Computed values

An O atom (bonded to 1 In and 2 Ga; 2.44 Å from the defect) at an O vacancy holding one H (charge -1; as H on metal; the missing O was bonded to 1 In, 1 Ga and 1 Zn; nearest metals Zn at 1.5 Å, Ga at 2.0 Å, In at 2.8 Å, In at 3.2 Å and Ga at 3.3 Å) in amorphous InGaZnO4 (cooled at 270 K/ps) was studied in r²SCAN (remark: such values missed their lab check; a learned potential made the glass; it may ionize in a larger cell; metals trap two of the electrons, and in HSE06 such forms are almost never as stable as charge +1), where its ¹⁷O C_Q equals 5.42 MHz and its η$_{Q}$ equals 0.85.
Within optB88-vdW//rev-vdW-DF2, the surface reaction CH$_{3}$CNCH$_{2}$_ads → CH$_{2}$CNCH$_{2}$_ads + H_ads on NiSi(111), Ni/Si termination (remark: the same calculation in rev-vdW-DF2 missed its lab check) is found to have an E$_{a}$ from the adsorbed reactant of 1.17 eV.
Within rev-vdW-DF2, CH$_{2}$CC/Mo(321) (remark: this method missed its lab check) is found to have an E$_{f}$ (vs. CH$_{4}$(g), H$_{2}$(g)) of 2.09 eV.
a freestanding (112)-oriented tetragonal ZrO$_{2}$ (P42/nmc) thin film with a thickness of 7 cation layers (bare slab, Miller indices for a 3.6 × 3.6 × 5.2 Å cell) was studied in r²SCAN+rVV10 (remark: not checked against measurements), where its effective coordination number in cation layer 1 from the surface, averaged over both faces equals 5.2, its effective coordination number in cation layer 2 from the surface, averaged over both faces equals 6.1, its effective coordination number in cation layer 3 from the surface, averaged over both faces equals 7.4 and its effective coordination number in cation layer 4 from the surface, averaged over both faces equals 6.0.
Be on Si's site in β-Si3N4 in P63/m (charge -2) was studied in PBEsol, where its distance between Be and its nearest N neighbour equals 1.73 Å, its Be–N stretching force constant for the nearest N atom equals 4.6 eV/Å², its distance from Be to each of its 2nd to 4th closest N neighbours equals 1.75 Å and its radial force constant k$_{r}$ between Be and each of the 2nd to 4th closest neighbouring N atoms equals 3.9 eV/Å².
the reaction Al(N(CH3)2)(C2H5)* → Al(N(CH3)2)* + C2H5* on Al/Sc-terminated Al3Sc(111) was studied in harmonic transition-state theory on optB88-vdW//rev-vdW-DF2 (remark: the same calculation in rev-vdW-DF2 missed its lab check on barriers), where its log10(k$_{1}$/s⁻¹), forward step, T = 200 °C equals -0.8, its log10(k$_{1}$/s⁻¹), forward step, T = 300 °C equals 1.6, its log10(k$_{1}$/s⁻¹), forward step, T = 400 °C equals 3.4 and its log10 of the reverse rate constant in s⁻¹ at 300 °C, per site at unit coverages equals 6.6.
the F_O defect in a-In-Ga-Zn-O with a cation ratio of In:Ga:Zn = 2:2:1 (at an O site with original Zn–O bonds of 1.98 and 1.99 Å and In–O bonds of 2.13 and 2.33 Å, E$_{F}$ at the CBM, referenced to ½F$_{2}$ and ½O$_{2}$) was studied in r²SCAN (remark: a learned potential made the glass; not checked against measurements; one site in one model; in a larger cell the conduction band may take its electrons), where its defect formation energy, q = -1 equals -0.09 eV.
Within rev-vdW-DF2//r²SCAN+rVV10, SiCl4 adsorbed on GaAs(110), with one OH on each top Ga and one H on each top As (coverage 0.74 per nm², intact) (remark: not checked against measurements; the surface is metastable, as it has a lower form; at best metastable, as a reacted form is lower in r2SCAN+rVV10) is found to have an adsorbate binding energy E$_{b}$ (more negative = stronger binding) of -0.47 eV.
Within r²SCAN on HSE06 geometries, the (N$_\text{Si}$–V$_\text{Si}$) defect complex in silicon (charge 0, spin 1/2, about Cs symmetry, nucleus: Si with 4 Si at 2.36 Å, 3.8 Å from the atom with the most spin) is found to have a Voronoi spin population of the atom of 0.037 electrons.
A Ga atom (bonded to 4 O at 1.80 to 1.93 Å) (the lower in coupling of 2 such) in amorphous indium gallium zinc oxide with an atomic ratio of In:Ga:Zn = 1:2:1 (melt-quench model no. 3, without defects) was studied in r²SCAN with semicore states (remark: such values missed their lab check; a learned potential made the glass), where its ⁷¹Ga NMR quadrupolar coupling parameter C_Q equals -23.7 MHz.
the reaction IrCl(CO)3(g) + 2 Al(CH3)3(g) → IrAl(s) + Al(CH3)2Cl(g) + 3 CO(g) + 4 CH3(g) was studied in rev-vdW-DF2 (remark: this method missed its lab check, putting depositions too far uphill), where its electronic energy change of the reaction, ΔE equals 6.04 eV, its reaction free energy at 200 °C with each gas at 1 bar equals 2.40 eV, its reaction free energy at 300 °C with each gas at 1 bar equals 1.74 eV and its reaction free energy at 400 °C with each gas at 1 bar equals 1.09 eV.
Be-Sn co-doped wurtzite GaN with 12.5% Be and 12.5% Sn on the cation sites (no applied stress, one SQS realization with cell contents Ga$_{36}$Be$_{6}$Sn$_{6}$N$_{48}$) was studied in r²SCAN+rVV10, where its effective CN of Ga equals 4.0, its mean bond length at Ga sites equals 1.946 Å, its effective CN of Sn equals 4.0, its mean bond length at Sn sites equals 2.041 Å, its effective CN of Be equals 4.0 and its mean bond length at Be sites equals 1.823 Å.
Within RPBE//rev-vdW-DF2, splitting of chemisorbed RuO$_{3}$(OH) into adsorbed RuO$_{4}$ and a hydrogen adatom on Al-terminated RuAl(100) is found to have an E$_{a}$ from the adsorbed reactant of 1.74 eV.
The reaction Ta-O + HF → Ta-F + H-O of one molecule with one Ta-O bond in amorphous Ta2O5 (lowest found in a search over such bonds) was studied in rev-vdW-DF2 on r²SCAN+rVV10 geometries (remark: barely checked against measurements; a learned potential made the glass; probably about 0.2 eV too low, to judge by coupled cluster on molecules; the search is unsure in glasses with a metal; the molecule may have easier ways to react; the attacked bond doesn't fully break), where its energy of the activated complex relative to the free gas and the bare glass equals -0.24 eV.
Cl-substituted ZrSi$_{2}$(021) (Si-terminated, one Si → Cl, site depth 5.6 Å) (axes c < a < b) was studied in rev-vdW-DF2 (remark: this method missed its lab check on pure metals), where its Cl_Si defect formation energy with chemical potentials fixed by gas-phase HCl minus ½ H$_{2}$ for Cl and the elemental solid for Si equals 1.91 eV.
Within r²SCAN+rVV10, SO$_{2}$Cl$_{2}$ adsorbed on the hydroxylated (0001) surface of α-Al$_{2}$O$_{3}$, with 15.3 bridging OH groups per nm² (non-dissociative adsorption, θ = 0.73 nm⁻²) is found to have a slab deformation energy of 0.02 eV, an E(adsorbate in adsorbed geometry) − E(relaxed free adsorbate) of 0.01 eV, an interaction energy of the deformed adsorbate and surface of -0.53 eV, a nonlocal vdW term of the adsorption energy of -0.27 eV, a zero-point energy change upon adsorption (ΔZPE) of 0.02 eV and a highest harmonic ν̃ of the adsorbate of 1426 cm⁻¹.
Within r²SCAN, a Zn atom (bonded to 5 O; 3.76 Å from the defect) at an O vacancy holding one H (charge -1; as H on metal; the missing O was bonded to 1 In, 1 Ga and 1 Zn; nearest metals Ga at 1.9 Å, Zn at 1.9 Å, In at 2.2 Å, In at 3.5 Å and Ga at 3.5 Å) in amorphous indium gallium zinc oxide with an atomic ratio of In:Ga:Zn = 2:1:2 (remark: such values missed their lab check; a learned potential made the glass; it may ionize in a larger cell; metals trap two of the electrons, and in HSE06 such forms are almost never as stable as charge +1) is found to have a C_Q(⁶⁷Zn) of -5.5 MHz and a η$_{Q}$ of 0.89.
Within optB88-vdW//r²SCAN+rVV10, the reaction MoCl5 → MoCl4* + Cl* at a full inhibitor layer of acetic acid (bound by AcOH + OH* → C2H3O2* + H2O; 6.7 per nm²) on a-HfO$_{2}$ (6.7 OH/nm²) (1.19 nm² of surface per supercell) (remark: not checked against measurements; from a constrained structure, not a true saddle; one patch of a glass that a learned potential made) is found to have a TS energy relative to separated reactants of 3.59 eV, an E$_{a}$ from the adsorbed state of 4.97 eV and a TS energy on the inhibited surface relative to that on the uninhibited surface, each at its best site of 5.95 eV.
An O atom (bonded to 3 Ga; 3.61 Å from the defect) at interstitial H (charge -1; as a hydroxyl; nearest metals Ga at 2.4 Å, Ga at 2.5 Å, Ga at 2.5 Å, Ga at 2.6 Å and Ga at 2.9 Å) in non-crystalline Ga$_{2}$O$_{3}$ was studied in r²SCAN (remark: such values missed their lab check; a learned potential made the glass; metals trap two of the electrons, and in HSE06 such forms are almost never as stable as charge +1), where its ¹⁷O C_Q equals 5.15 MHz and its η$_{Q}$ equals 0.30.
Within LDA on r²SCAN+rVV10 geometries, a free-standing (001) film of 6 cation layers cut from monoclinic (P21/c) Hf0.5Zr0.5O2 (Hf and Zr in alternate planes, with 1 × (O replaced by NH) on each face per 27 Å² cell) (remark: not checked against measurements; sensitive to the arrangement of H) is found to have a size of the vacuum-level shift from one face to the other of 0.11 eV.
The reaction Si-N + HBr → Si-Br + H-N of one molecule with one Si-N bond in amorphous SiCN:H with a hydrogen content of 39 at.% (simulation cell Si$_{36}$N$_{22}$C$_{28}$H$_{54}$) (one representative 1.77 Å bond, attacked Si coordinated by 1 N and 3 C, leaving N by 3 Si at 113° and 119° to that bond) was studied in PBE0-D3(BJ) on r²SCAN+rVV10 geometries (remark: barely checked against measurements; the glass is a bond-switching model; probably about 0.2 eV too low, to judge by coupled cluster on molecules; the highest of 2 saddles), where its energy of the activated complex relative to the free gas and the bare glass equals 0.98 eV.
The reaction O-H* + SiH3(NiPr2) → O-SiH3* + HNiPr2 (first ligand exchange) on hydroxylated α-cristobalite SiO$_{2}$(101) with 4.9 single silanols per nm² (slab model with a 1.63 nm² lateral cell) was studied in ωB97M-V//r²SCAN+rVV10 with a CCSD(T) cluster correction (remark: not checked against measurements), where its E$_{ads}$ before reaction (negative = bound) equals -0.82 eV, its energy of reaction between isolated reactants and isolated products equals -0.78 eV, its product-complex energy relative to the separated reactants (products adsorbed, not yet desorbed) equals -1.24 eV and its energy required to desorb the gaseous product equals 0.46 eV.
An O atom (bonded to 2 In, 1 Ga and 1 Zn; 3.83 Å from the defect) at interstitial H (charge -1; as a hydroxyl; nearest metals In at 2.6 Å, In at 2.6 Å, Ga at 2.6 Å, In at 3.0 Å and In at 3.1 Å) in amorphous indium gallium zinc oxide with an atomic ratio of In:Ga:Zn = 2:1:1 was studied in LAK on r²SCAN geometries (remark: such values missed their lab check; a learned potential made the glass; it may ionize in a larger cell; metals trap two of the electrons, and in HSE06 such forms are almost never as stable as charge +1; includes a lasting rearrangement of the glass; the sign means little, as η is near 1), where its ¹⁷O C_Q equals 4.12 MHz.
Dissolved In in tetragonal tungsten disilicide in I4/mmm, no. 139 (element-rich limits at μ$_{i}$ = μ$_{i}$(pure element) or where a vacancy formation energy reaches zero, other compounds neglected) was studied in RPBE on r²SCAN geometries (remark: not checked against measurements; may not be converged with the cell's size; a lower, disordered structure isn't counted; this route is in doubt), where its W-rich equilibrium activation enthalpy of interstitial diffusion, with its most stable site as the zero of energy equals 8.13 eV and its Si-rich equilibrium activation enthalpy of interstitial diffusion, with its most stable site as the zero of energy equals 7.67 eV.